With LAK on r2SCAN geometries, we obtain for an O atom (bonded to 1 In, 1 Ga and 2 Zn; 3.75 Å from the defect) at interstitial H (charge +1; as a hydroxyl; nearest metals Zn at 2.3 Å, Ga at 2.5 Å, In at 2.6 Å, Zn at 2.8 Å and In at 2.9 Å) in low-density non-crystalline InGaZnO4 (mass density 5.53 g/cm³) (remark: such values missed their lab check; a learned potential made the glass) a ¹⁷O C_Q of 2.73 MHz.